{"formula": "ordered Cd0.25Hg0.25Zn0.5Te", "sg": "#111", "xc": "CAM-B3LYP", "theoretical band gap [eV]": 3.5}
{"formula": "Ga2MgSe3Te", "sg": "#1", "xc": "SCAN+rVV10", "energy of formation [eV/atom]": -0.8}
{"formula": "SrZnO2", "sg": "Cmcm", "xc": "rigid-ion Morse (force field)", "remark": "without LO-TO splitting", "top optical phonon [cm-1]": 750}
{"formula": "GaY", "sg": "#63", "xc": "DFT-HSE06", "remark": "without LO-TO splitting", "top optical phonon [cm-1]": 207}
{"formula": "Al4NP3", "sg": "#160", "xc": "DFT-r2SCAN", "lowest optical phonon at the zone centre (negative if imaginary) [cm⁻¹]": 89.00}
{"formula": "Al2MnV", "sg": "#216", "xc": "PET-OMat-S (machine-learned potential)", "lowest optical phonon at the zone centre (negative if imaginary) [cm⁻¹]": 193.6}
{"formula": "InAgSb", "sg": "#46", "xc": "DFT-HSE06", "remark": "doubtful: the k-mesh, or the interpolation on it, may be too coarse", "density of states within about 0.4 eV of the Fermi level [states/eV per atom]": 0.352}
{"formula": "CdCaNaP", "sg": "#216", "xc": "HSEsol", "theoretical band gap [eV]": 0.2}
{"formula": "K2MgSnTe4", "sg": "I-42m", "xc": "WC", "volume [Å³/atom]": 33}
{"formula": "SnAlSrH", "sg": "#156", "xc": "DFT-HSE06", "lowest optical phonon at the zone centre (negative if imaginary) [cm⁻¹]": 104.4}
{"formula": "Bi2RuLiO6", "sg": "#146", "xc": "DFT-r2SCAN", "remark": "not the ground state", "shear modulus (Hill average) [GPa]": 35.43, "Young's modulus (Hill average) [GPa]": 92.01, "elastic constant C11 [GPa]": 162.7, "elastic constant C12 [GPa]": 90.38, "elastic constant C13 [GPa]": 32.82, "elastic constant C33 [GPa]": 96.40}
{"formula": "HgAt2", "sg": "#137", "xc": "HSE06+D3", "theoretical band gap [eV]": 1.2}
{"formula": "PtRh2Cu3", "sg": "#156", "xc": "MS2", "energy of formation [eV/atom]": 0.0}
{"formula": "PdKCsCl4", "sg": "#47", "case": "ε_biax = -3% in the (001) plane", "xc": "DFT-r2SCAN", "lattice constant a [Å]": 4.172, "lattice constant b [Å]": 6.831, "lattice constant c [Å]": 7.869, "density [g/cm³]": 3.111, "mean distance to the nearest neighbour [Å]": 2.612, "shortest distance from Pd to its first shell of neighbours [Å]": 2.317}
{"formula": "Ag3As", "sg": "#221", "xc": "DFT-HSE06", "energy of formation [eV/atom]": 0.2}
{"formula": "MoTaN2", "sg": "#51", "xc": "LDA (VWN)", "theoretical band gap [eV]": 0.0}
{"formula": "Ag2Ba2SeTeBr2", "sg": "#99", "xc": "PET-MAD-S 1.6+D3(BJ) (machine-learned potential)", "lowest optical phonon at the zone centre (negative if imaginary) [cm⁻¹]": 20.97}
{"formula": "Al2MnTe4", "sg": "#121", "xc": "DFT (LDA)", "volume [Å³/atom]": 30}
{"formula": "Nb2MoTaTi2C6", "sg": "#5", "case": "ε_biax = -1% in the (001) plane", "xc": "PET-MAD-S 1.6 (machine-learned potential)", "lowest optical phonon at the zone centre (negative if imaginary) [cm⁻¹]": 92.56}
{"formula": "LiH2I", "sg": "P21/m", "xc": "HSE06+D3", "remark": "doubtful; without LO-TO splitting", "top optical phonon [cm-1]": 4309}
{"formula": "Ni2Ti", "sg": "#63", "case": "ε_[010] = +2%, uniaxial", "xc": "DFT-r2SCAN", "longest distance from Ni to its first shell of neighbours [Å]": 2.812, "mean transverse strain [%]": -0.678}
{"formula": "AlBAsSb", "sg": "#25", "case": "+1% (001) biaxial strain, out-of-plane dimension fixed", "xc": "DFT-r2SCAN", "mean distance to the nearest neighbour [Å]": 2.316, "shortest distance from As to its first shell of neighbours [Å]": 2.244, "longest distance from As to its first shell of neighbours [Å]": 2.444}
{"formula": "ReNaCl6", "sg": "#148", "xc": "MS-B86bl", "net moment [μB/atom]": 0.3}
{"formula": "Al2SrS4", "sg": "#97", "case": "ε_biax = +0.8% in the (110) plane", "xc": "DFT-PBEsol", "lowest optical phonon at the zone centre (negative if imaginary) [cm⁻¹]": 61.88, "mean electronic relative permittivity": 4.829, "long-wavelength refractive index (mean over directions)": 2.198}
{"formula": "LuSr2PO6", "sg": "#225", "xc": "DFT-PBEsol", "bulk modulus [GPa]": 178}
{"formula": "ordered Ga1.5Al0.5PN", "sg": "#35", "xc": "DFT (LDA)", "energy of formation [eV/atom]": -0.5}
{"formula": "ZnAuCuGeS4", "sg": "#82", "xc": "DFT (LDA)", "remark": "doubtful: the cell and its end members may not have kept one structure", "energy of mixing from Cu2ZnGeS4 and Au2ZnGeS4 in the I-4 structure [meV/atom]": 11.07}
{"formula": "SnP3", "sg": "#25", "case": "lattice fixed to that of SnAs3", "xc": "DFT (LDA)", "density of states within about 0.2 eV of the Fermi level [states/eV per atom]": 0.466}
{"formula": "MgAuCsTe2", "sg": "#67", "case": "ε_biax = +1.5% in the (010) plane", "xc": "SevenNet-0 (machine-learned potential)", "energy relative to the unstrained cell [meV/atom]": 0.948, "mean in-plane stress, positive in tension [GPa]": 0.262}
{"formula": "MgAuCa2", "sg": "#123", "xc": "DFT (LDA)", "density of states within about 0.2 eV of the Fermi level [states/eV per atom]": 0.772, "mean Fermi velocity [10⁵ m/s]": 4.852}
{"formula": "TeO3", "sg": "#167", "case": "+3% strain along [0001], no Poisson relaxation", "xc": "MACE-MPA-0 (machine-learned potential)", "energy relative to the unstrained cell [meV/atom]": 7.927, "uniaxial stress, positive in tension [GPa]": 6.817}
{"formula": "In3Pd3Pt3Sc2Zr", "sg": "#44", "case": "ε_biax = -2% in the (100) plane", "xc": "DFT-r2SCAN", "lattice constant a [Å]": 4.731, "lattice constant b [Å]": 13.64, "lattice constant c [Å]": 6.421, "density [g/cm³]": 11.46, "mean distance to the nearest neighbour [Å]": 2.771, "shortest distance from Pt to its first shell of neighbours [Å]": 2.769}